Calculated properties

r²SCAN+U+rVV10 predicts that orthorhombic Fe2OCl4 [Pnnm, No. 58] has a heat of formation of -1.1 eV atom⁻¹.
DFT-r2SCAN predicts that SrMg4O5 [R-3m] has a heat of formation of -2.7 eV atom⁻¹.
r²SCAN+U gives Rh2O3 [R-3c] (no spin) a heat of formation of -1.0 eV atom⁻¹. Experimentally, Rh2O3 (phase not stated) has a formation enthalpy of -0.794 eV/atom (298 K).
DFT-r2SCAN predicts that CaGa2GeN4 [Pc] (no spin) has a heat of formation of -0.6 eV atom⁻¹.
r²SCAN+U+rVV10 gives orthorhombic TiSbO2(CO3) [Cmcm, No. 63] a heat of formation of -2.0 eV atom⁻¹.
r²SCAN+rVV10 predicts that triclinic copper hafnium ruthenium sulfide (Cu2HfRuS5) [P1, No. 1] (no spin) has a heat of formation of -0.8 eV atom⁻¹.
DFT-r2SCAN gives tetragonal cobalt tin germanide (CoSnGe) [P4/nmm, No. 129] a heat of formation of 0.1 eV atom⁻¹.
optB86b-vdW gives SiSe [Pnma] a heat of formation of -0.1 eV atom⁻¹.
r²SCAN+rVV10 gives AuNbSbTe4 [Pnma] a heat of formation of -0.3 eV atom⁻¹.
DFT-r2SCAN predicts that orthorhombic copper iridium oxide (CuIr2O5) [Pmma, No. 51] has a heat of formation of -0.9 eV atom⁻¹.
DFT-r2SCAN gives NaLa2RuO6 [P21/c] a heat of formation of -2.6 eV atom⁻¹.
DFT-r2SCAN predicts that ThFe2Al3 [Cmmm] has a heat of formation of -0.3 eV atom⁻¹.
DFT-r2SCAN predicts that orthorhombic Ca2SiO4 [Pna21, No. 33] has a heat of formation of -3.3 eV atom⁻¹. In the lab, Ca2SiO4 (β-larnite, P21/c) shows a formation enthalpy of -2308 kJ/mol (298 K).
DFT-r2SCAN predicts that Ca2Y2O5 [Pbam] has a heat of formation of -3.5 eV atom⁻¹.
DFT-r2SCAN predicts that orthorhombic calcium manganese germanide (CaMnGe) [Pnma, No. 62] has a heat of formation of -0.6 eV atom⁻¹.
DFT-r2SCAN predicts that orthorhombic titanium technetium oxide (Ti2TcO6) [Imm2, No. 44] has a heat of formation of -2.7 eV atom⁻¹.
r²SCANh predicts that tetragonal LiAgBeSiS4 [I-4, No. 82] has a heat of formation of -1.0 eV atom⁻¹.
r²SCAN+rVV10 gives orthorhombic bismuth scandium telluride (BiScTe3) [Pnma, No. 62] a heat of formation of -0.8 eV atom⁻¹.
r²SCAN+rVV10 predicts that monoclinic copper mercury ruthenium selenide (Cu2HgRuSe4) [P21, No. 4] has a heat of formation of -0.3 eV atom⁻¹.
DFT-r2SCAN predicts that monoclinic Ir2O3F [P21, No. 4] has a heat of formation of -0.9 eV atom⁻¹.
r²SCAN+rVV10 gives TeSeO6 [R-3] a heat of formation of -0.6 eV atom⁻¹.
r²SCAN+rVV10 gives orthorhombic tantalum telluride (Ta2Te5) [Pnma, No. 62] a heat of formation of -0.4 eV atom⁻¹.
r²SCAN+rVV10 gives monoclinic TiP3N6 [C2/c, No. 15] a heat of formation of -0.8 eV atom⁻¹.
DFT-r2SCAN predicts that monoclinic molybdenum iridium germanide (Mo4Ir5Ge) [C2/m, No. 12] has a heat of formation of -0.3 eV atom⁻¹.